Simulation summary

According to GGA-PBE, TaVO4 (Cmmm) (treated as non-magnetic) (remark: doubtful) has a density of states N(E) averaged over approximately E_F ± 0.4 eV of 0.884 states/eV per atom.
According to r²SCAN, ZrV4C3 (P63/mmc) (5 GPa) has a density of states N(E) averaged over approximately E_F ± 0.4 eV of 0.654 states/eV per atom.
According to GGA-PBEsol, manganese ditelluride (MnTe2) (Pa-3) has a density of states N(E) averaged over approximately E_F ± 0.4 eV of 0.748 states/eV per atom, a spin polarisation near the Fermi level of -23.90 % and a maximum local spin moment of 3.433 μ_B. As measured, it has an ordered moment of 5 μB (cubic, for Mn, 4.2 K).
At the r²SCAN level, In3Na5O4 (Cm) shows a density of states N(E) averaged over approximately E_F ± 0.4 eV of 0.169 states/eV per atom.
According to PBE+D3(BJ), La2Ag3Cu3Al4 (Amm2) (uniaxial [010] strain of -1.6%) has a density of states N(E) averaged over approximately E_F ± 0.4 eV of 0.431 states/eV per atom.
At the GGA-PBE level, Fe3CoPt3Ni5 (Pmm2) (+3% biaxial strain in the (001) plane) shows a density of states N(E) averaged over approximately E_F ± 0.4 eV of 0.837 states/eV per atom, a spin polarisation near the Fermi level of -56.53 % and a maximum local spin moment of 3.072 μ_B.
According to GGA-PBEsol, WSiC2 (P3m1) (8 GPa) has a density of states N(E) averaged over approximately E_F ± 0.4 eV of 0.325 states/eV per atom.
According to GGA-PBE, AgCuMn2As2 (Pm) (uniaxial [100] strain of +0.75%) has a density of states N(E) averaged over approximately E_F ± 0.4 eV of 0.454 states/eV per atom, a maximum local spin moment of 3.434 μ_B, a strain energy per atom of 0.116 meV atom⁻¹ and a uniaxial stress (tension positive) of 0.540 GPa.
According to r²SCAN, V3W4N7 (P3m1) (under uniaxial strain of +1.6% in the [0001] direction, other dimensions fixed) has a density of states N(E) averaged over approximately E_F ± 0.4 eV of 0.432 states/eV per atom, a strain energy per atom of 6.062 meV atom⁻¹ and a uniaxial stress (tension positive) of 12.60 GPa.
At the GGA-PBEsol level, Mg5In2 (C2/m) shows a density of states N(E) averaged over approximately E_F ± 0.4 eV of 0.361 states/eV per atom.
According to GGA-PBE, Ti3WSi8 (Amm2) (uniaxial [100] strain of -1%) has a density of states N(E) averaged over approximately E_F ± 0.4 eV of 0.429 states/eV per atom, a strain energy per atom of 1.075 meV atom⁻¹ and a uniaxial stress (tension positive) of -2.365 GPa.
At the RPBE level, Pb5Si6 (C2/c) (at 6 GPa) shows a density of states N(E) averaged over approximately E_F ± 0.4 eV of 0.419 states/eV per atom.
At the GGA-PBEsol level, TiTaNb5N7 (I4mm) (4 GPa) shows a density of states N(E) averaged over approximately E_F ± 0.4 eV of 0.440 states/eV per atom.
According to r2SCAN+rVV10, NbMoReWS8 (Pmm2) (-1% biaxial strain in the (010) plane) has a density of states N(E) averaged over approximately E_F ± 0.4 eV of 0.346 states/eV per atom.
At the LAK level, HfNb2TiO8 (Cmm2) (remark: doubtful: the average over energy may be far from the value at the Fermi level itself, and can even change the other way) shows a density of states N(E) averaged over approximately E_F ± 0.4 eV of 0.352 states/eV per atom.
At the GGA-PBEsol level, HfTi3AlN3 (P-6m2) (+2% uniaxial strain along [11-20]) shows a density of states N(E) averaged over approximately E_F ± 0.4 eV of 0.296 states/eV per atom, a strain energy per atom of 4.977 meV atom⁻¹ and a uniaxial stress (tension positive) of 6.675 GPa.